First-principles data

ClLiS3Zn3 [#31] | r2SCAN+rVV10 | cell volume per atom: 19.6 Å³/atom
Mg2O6V2Zr [#62] | r2SCAN+U | cell volume per atom: 10.8 Å³/atom